Computed values

Task: estimate the the study of adsorption in BEEF-vdW (on RPBE's structures) result for the (11-1) surface of ScHf5S8 [Cm] (slab: large).
Answer: standard deviation of the hydrogen adsorption energy over the BEEF-vdW ensemble 0.13 eV

Q: What does the study of adsorption in BEEF-vdW (on RPBE's structures) give for NiFeMnSi(110) [#216] (slab: large)?
A: The standard deviation of the hydrogen adsorption energy over the BEEF-vdW ensemble is 0.07 eV, the standard deviation of the nitrogen adsorption energy over the BEEF-vdW ensemble is 0.29 eV and the BEEF-vdW ensemble uncertainty in the adsorption energy difference between H and N is 0.25 eV.

Q: What does the study of adsorption in BEEF-vdW (on RPBE's structures) give for D024 Pt3Hf(0001) (slab: large)?
A: The standard deviation of the hydrogen adsorption energy over the BEEF-vdW ensemble is 0.12 eV, the BEEF-vdW ensemble standard deviation of the CO adsorption energy is 0.28 eV and the BEEF-vdW ensemble uncertainty in the adsorption energy difference between H and CO is 0.18 eV.

Task: estimate the the study of adsorption in BEEF-vdW (on RPBE's structures) result for the (130) surface of Ni3InN [Cmcm].
Answer: standard deviation of the hydrogen adsorption energy over the BEEF-vdW ensemble 0.15 eV

Task: estimate the the study of adsorption in BEEF-vdW (on RPBE's structures) result for Zr2Ge(112) [#140].
Answer: standard deviation of the hydrogen adsorption energy over the BEEF-vdW ensemble 0.08 eV

Q: What does the study of adsorption in BEEF-vdW (on RPBE's structures) give for Pt8PTe7(0001) [#160]?
A: The standard deviation of the hydrogen adsorption energy over the BEEF-vdW ensemble is 0.15 eV, the BEEF-vdW ensemble standard deviation of the CO adsorption energy is 0.06 eV and the BEEF-vdW ensemble uncertainty in the adsorption energy difference between H and CO is 0.14 eV.

Q: What does the study of adsorption in BEEF-vdW (on RPBE's structures) give for Al3Zr5N(10-10) [#193]?
A: The standard deviation of the hydrogen adsorption energy over the BEEF-vdW ensemble is 0.08 eV.

Q: What does the study of adsorption in BEEF-vdW (on RPBE's structures) give for GaFe2(01-11) [#164] (slab: large)?
A: The standard deviation of the hydrogen adsorption energy over the BEEF-vdW ensemble is 0.06 eV, the standard deviation of the chlorine adsorption energy over the BEEF-vdW ensemble is 0.14 eV and the BEEF-vdW ensemble uncertainty in the adsorption energy difference between H and Cl is 0.14 eV.

Q: What does the study of adsorption in BEEF-vdW (on RPBE's structures) give for Au12Cu56Si9(0001) [#148] (slab: large)?
A: The standard deviation of the hydrogen adsorption energy over the BEEF-vdW ensemble is 0.12 eV, the standard deviation of the oxygen adsorption energy over the BEEF-vdW ensemble is 0.20 eV and the BEEF-vdW ensemble uncertainty in the adsorption energy difference between H and O is 0.17 eV.

Q: What does the study of adsorption in BEEF-vdW (on RPBE's structures) give for the (001) surface of Sm3Pd3Ga8 [Immm]?
A: The standard deviation of the hydrogen adsorption energy over the BEEF-vdW ensemble is 0.07 eV.

Task: estimate the the study of adsorption in BEEF-vdW (on RPBE's structures) result for TaTi3N4(100) [#221] (slab: large).
Answer: standard deviation of the hydrogen adsorption energy over the BEEF-vdW ensemble 0.20 eV

Task: estimate the the study of adsorption in BEEF-vdW (on RPBE's structures) result for the (10-11) surface of NbN [P-62m] (slab: large).
Answer: standard deviation of the hydrogen adsorption energy over the BEEF-vdW ensemble 0.06 eV, standard deviation of the nitrogen adsorption energy over the BEEF-vdW ensemble 0.23 eV and BEEF-vdW ensemble uncertainty in the adsorption energy difference between H and N 0.19 eV

Q: What does the study of adsorption in BEEF-vdW (on RPBE's structures) give for Al4Zn2Au3Pd3(01-14) [#164] (slab: large)?
A: The standard deviation of the hydrogen adsorption energy over the BEEF-vdW ensemble is 0.07 eV, the BEEF-vdW ensemble standard deviation of the CO adsorption energy is 0.14 eV and the BEEF-vdW ensemble uncertainty in the adsorption energy difference between H and CO is 0.09 eV.

Task: estimate the the study of adsorption in BEEF-vdW (on RPBE's structures) result for Ta3S4(10-10) [#176] (slab: large).
Answer: standard deviation of the hydrogen adsorption energy over the BEEF-vdW ensemble 0.10 eV

Q: What does the study of adsorption in BEEF-vdW (on RPBE's structures) give for the (001) surface of NiP [Pbca] (slab: large)?
A: The standard deviation of the hydrogen adsorption energy over the BEEF-vdW ensemble is 0.06 eV, the standard deviation of the sulfur adsorption energy over the BEEF-vdW ensemble is 0.10 eV and the BEEF-vdW ensemble uncertainty in the adsorption energy difference between H and S is 0.10 eV.

Q: What does the study of adsorption in BEEF-vdW (on RPBE's structures) give for InPt4Sb3(10-10) [#194] (slab: large)?
A: The standard deviation of the hydrogen adsorption energy over the BEEF-vdW ensemble is 0.12 eV, the BEEF-vdW ensemble standard deviation of the CO adsorption energy is 0.15 eV and the BEEF-vdW ensemble uncertainty in the adsorption energy difference between H and CO is 0.09 eV.